Calculated properties

a-SiO2 with a surface OH coverage of 4.1 per nm², MoO2Cl2 adsorbed on a full inhibitor layer of acetylacetone (enol) (bound by Hacac → C5H7O2* + H*; 0.7 per nm²), 1.45 nm² supercell; transition-state theory on ωB97M-V//r2SCAN+rVV10 (remark: not checked against measurements; one patch of a glass that a learned potential made; the slab has a lower form; with estimated vibrations); Arrhenius Ea for molecular desorption at 400 °C: 0.79 eV; log10(k_des/s⁻¹) for molecular desorption at 250 °C: 8.8; log10(k_des/s⁻¹) for molecular desorption at 400 °C: 10.5; log10(k_des/s⁻¹) for molecular desorption at 550 °C: 11.6